First-principles data

r2SCAN run on O vacancy near the interface of a ZrO2 and SiO2 bilayer on Si(001), ZrO2 outermost, 0.8 Å into the amorphous SiO2 from interface 3, the second interface of SiO2 with ZrO2, at a site bonded to 1 Si + 2 Zr, Fermi level at the VBM of Si, against O2 molecules (remark: one site in one model; not converged with the cell's size; not checked against measurements) finished: formation energy (q = +2) = 6.08 eV
r2SCAN run on O_i near the interfaces of the Hf0.5Zr0.5O2/SiO2/Si(001) stack, 1.9 Å into the amorphous Hf0.5Zr0.5O2 from interface 3, the second interface of SiO2 with Hf0.5Zr0.5O2, bonded to 1 Hf + 1 O + 1 Zr at charge 0, bonded to 1 Hf + 1 Zr at charge -2, Fermi level at the VBM of Si, against O2 molecules (remark: one site in one model; not converged with the cell's size; not checked against measurements) finished: formation energy (q = 0) = 0.61 eV
HSE06 run on vacancy on the Si site near the interface of SiO2 and relaxed Si0.75Ge0.25 (001), 1.2 Å into the Si0.75Ge0.25 from interface 1, at a site bonded to 1 Ge + 1 O + 2 Si, Fermi level at the VBM of Si0.75Ge0.25, against Si (remark: one site in one model; includes a wider rearrangement of the stack; not checked against measurements) finished: formation energy (q = +2) = 4.00 eV
HSE06 run on oxygen interstitial close to the amorphous HfO2/amorphous In3GaZn2O8 interface, 5.1 Å inward from interface 1 in amorphous HfO2, bonded to 3 Hf + 1 O at q = +2 and to 3 Hf at q = -2, Fermi level at a-In3GaZn2O8 VBM, chemical potentials from O2 molecules (remark: one site in one model; includes a wider rearrangement of the stack; the defect moves or rebonds away from this site; not checked against measurements) finished: formation energy (q = -2) = 3.01 eV
HISS run on Hf on Si's site near the interface of HfO2 on Si(001), 1.3 Å into the Si from interface 2, the lower (001) face of Si against HfO2, at a site bonded to 4 Si, Fermi level at the VBM of Si, against hcp Hf and Si (remark: one site in one model; includes a wider rearrangement of the stack; a hybrid's energy for a metal is a doubtful reference; not checked against measurements) finished: formation energy (q = 0) = 2.26 eV, formation energy (q = -1) = 3.68 eV, formation energy (q = -2) = 5.02 eV
r2SCAN run on interstitial O in amorphous In-Zn oxide (In:Zn = 1:2), at a site where it rests at charge 0 as a peroxide ion, with O bonded to Zn at 1.97 Å, Zn at 2.08 Å, and O bonded to In at 2.13 Å, In at 2.23 Å, Zn at 2.42 Å, Fermi level at the conduction band minimum, against ½O2 (remark: a learned potential made the glass; not checked against measurements, and a related check on crystals missed; one site in one model; includes a lasting rearrangement of the glass) finished: defect formation energy, q = -2 = 0.14 eV
HISS run on H interstitial near the interface of SiO2 on the (0001) and (000-1) faces of 4H-SiC, model 3, 1.4 Å into the amorphous SiO2 from interface 1, the Si face, (0001), of 4H-SiC against SiO2, bonded to 1 C at charge +1, bonded to 1 C at charge -1, Fermi level at the VBM of 4H-SiC, against H2 molecules (remark: one site in one model; its rebonding leaves an atom further out short of a bond; not checked against measurements) finished: formation energy (q = +1) = -2.43 eV, formation energy (q = 0) = -0.40 eV
optB88-vdW//rev-vdW-DF2 run on atomic H adsorbed on Ru(10-15) precovered with 8.9 H per nm², 1.69 nm² cell (remark: the same calculation in rev-vdW-DF2 missed its lab check on clean surfaces) finished: formation energy referenced to gas-phase H2 = -0.42 eV
HSE06 run on interstitial Cl in amorphous In-Ga-Zn oxide (In:Ga:Zn = 4:2:3), at a site where it rests at charge -1 as a chloride ion, with Cl bonded to Zn at 2.62 Å, In at 2.71 Å, Zn at 2.78 Å, In at 2.82 Å, In at 2.82 Å, Fermi level at the conduction band minimum, against ½Cl2 (remark: a learned potential made the glass; not checked against measurements; one site in one model; includes a lasting rearrangement of the glass) finished: defect formation energy, q = -1 = -1.37 eV
r2SCAN+rVV10//rev-vdW-DF2 run on SiH3SiHSiH3 adsorbed on (100)-oriented, Co/Si-terminated CoSi after prior adsorption of 4.3 PF3 per nm², 1.17 nm² of surface per periodic cell (remark: the same calculation in rev-vdW-DF2 missed its lab check on clean surfaces; an adsorbate has partly split; the slab's lower magnetic state isn't used) finished: formation energy relative to SiH4(g) and H2(g) = -1.00 eV, E_ads − E_ads(clean surface), positive if weaker = 2.95 eV
HSE06 run on interstitial O in amorphous Ga-Zn oxide (Ga:Zn = 1:2), at a site where it rests at charge 0 as a peroxide ion, with O bonded to Zn at 1.96 Å, Ga at 1.98 Å, and O bonded to Ga at 1.89 Å, Zn at 2.08 Å, Fermi level at the conduction band minimum, against ½O2 (remark: a learned potential made the glass; not checked against measurements, and a related check on crystals missed; a single hole may be bound too weakly; one site in one model) finished: defect formation energy, q = -1 = -0.34 eV
optB88-vdW//rev-vdW-DF2 run on cyclo[CCH2CH2CHCHCH2CH2CH](ads) on Ir(100) (remark: the same calculation in rev-vdW-DF2 missed its lab check; some starts fell apart, so it may be short-lived) finished: formation energy relative to CH4(g) and H2(g) = 5.90 eV